First-principles data

DD-PBE0 on HSE06 geometries gives the $\mathrm{Si_{C}}$–$\mathrm{Ti_{Si}}$ pair in 4H-SiC (4H phase, net charge +3, total spin 1/2, k sites of the carbon and silicon sublattices, approximate point group Cs) (remark: the ground state is unsure) a sum of C atomic spin populations of 0.17 electrons, a sum of Si atomic spin populations of 0.26 electrons and a sum of Ti atomic spin populations of 0.57 electrons.
PBEsol on HSE06 geometries predicts that C on O's site next to Mg on Hf's site in HfO2 (Pca21) (charge +1, spin 1/2, on the O site with 3 Hf at a mean 2.10 Å, about C1 symmetry) (remark: the electron may be partly the host's own) has a sum of C atomic spin populations of 0.51 electrons, a sum of Hf atomic spin populations of 0.15 electrons, a sum of Mg atomic spin populations of 0.02 electrons and a sum of O atomic spin populations of 0.32 electrons.
DD-PBE0 on HSE06 geometries gives the $\mathrm{C_{O}}$–$\mathrm{F_{O}}$ pair in monoclinic ZrO$_2$ (q = 0, S = 1/2, 4-fold and 3-fold coordinated O sites with mean Zr–O distances of 2.21 and 2.09 Å, approximate C1 symmetry) (remark: this charge is never the stable one) a sum of C atomic spin populations of 0.68 electrons, a sum of F atomic spin populations of 0.00 electrons, a sum of O atomic spin populations of 0.18 electrons and a sum of Zr atomic spin populations of 0.14 electrons.
hybrid DFT (HSE06) predicts that $\mathrm{Co_{C}}$ in diamond (C) (q = -1, S = 1, approx. C3v) has a sum of C atomic spin populations of 0.71 electrons and a sum of Co atomic spin populations of 1.29 electrons.